Relaxed structures from a DFT study of CH3C(CH3)CH3 adsorbed on Al-terminated NiAl(100)

They can include metastable forms and reference structures, such as a clean host or a free molecule. Learned potentials proposed many of the starting structures, and made any amorphous part.

A slab (Al48C4H9Ni36), relaxed in rev-vdW-DF2 with the first 48 atoms held:
97
Lattice="10.3862 0 0 -3.9947 9.5872 0 0 0 25" pbc="T T F"
Al 1.997 0.4 6
Al 5.992 1.198 6
Al -0.399 1.997 6
Al 3.595 2.796 6
Al 7.59 3.595 6
Al 1.198 4.394 6
Al 5.193 5.193 6
Al -1.198 5.992 6
Al 2.796 6.791 6
Al 6.791 7.59 6
Al 0.399 8.389 6
Al 4.394 9.188 6
Ni 0 0 7.44
Ni 3.995 0.799 7.44
Ni 7.989 1.598 7.44
Ni 1.598 2.397 7.44
Ni 5.593 3.196 7.44
Ni -0.799 3.995 7.44
Ni 3.196 4.794 7.44
Ni 7.19 5.593 7.44
Ni 0.799 6.392 7.44
Ni 4.794 7.19 7.44
Ni -1.598 7.989 7.44
Ni 2.397 8.788 7.44
Al 1.997 0.4 8.881
Al 5.992 1.198 8.881
Al -0.399 1.997 8.881
Al 3.595 2.796 8.881
Al 7.59 3.595 8.881
Al 1.198 4.394 8.881
Al 5.193 5.193 8.881
Al -1.198 5.992 8.881
Al 2.796 6.791 8.881
Al 6.791 7.59 8.881
Al 0.399 8.389 8.881
Al 4.394 9.188 8.881
Ni 0 0 10.321
Ni 3.995 0.799 10.321
Ni 7.989 1.598 10.321
Ni 1.598 2.397 10.321
Ni 5.593 3.196 10.321
Ni -0.799 3.995 10.321
Ni 3.196 4.794 10.321
Ni 7.19 5.593 10.321
Ni 0.799 6.392 10.321
Ni 4.794 7.19 10.321
Ni -1.598 7.989 10.321
Ni 2.397 8.788 10.321
Al -0.395 1.995 11.745
Al 7.581 3.603 11.75
Al 2.011 0.39 11.789
Al 5.979 1.18 11.777
Al 3.598 2.767 11.777
Al 1.197 4.421 11.775
Al 5.189 5.197 11.768
Al -1.187 6.011 11.777
Al 2.791 6.794 11.779
Al 6.818 7.598 11.778
Al 0.402 8.387 11.807
Al 4.368 9.178 11.774
Ni 10.35 0.021 13.221
Ni 7.999 1.624 13.183
Ni 1.566 2.422 13.226
Ni 5.602 3.201 13.228
Ni -0.817 3.975 13.186
Ni 3.207 4.747 13.245
Ni 7.188 5.585 13.231
Ni 4.839 7.199 13.253
Ni 4.015 0.733 13.363
Ni 0.795 6.455 13.368
Ni -1.528 7.995 13.364
Ni 2.339 8.766 13.365
Al 1.939 0.436 14.598
Al 6.046 1.243 14.588
Al -0.423 2.013 14.62
Al 3.59 2.771 14.603
Al 7.595 3.591 14.629
Al 1.175 4.396 14.602
Al 5.21 5.181 14.625
Al -1.22 5.924 14.585
Al 2.864 6.742 14.56
Al 6.812 7.609 14.604
Al 4.383 9.214 14.602
Al 0.401 8.391 14.921
C 0.476 8.332 16.99
H 1.736 6.527 17.107
H 2.659 8.066 17.129
H 5.416 0.72 17.241
H -0.833 6.57 17.205
H 3.639 0.761 17.311
H -1.698 8.124 17.295
C 1.725 7.576 17.459
C 4.523 0.159 17.579
C -0.755 7.617 17.56
H 1.764 7.533 18.566
H 4.576 0.117 18.685
H -0.699 7.57 18.665
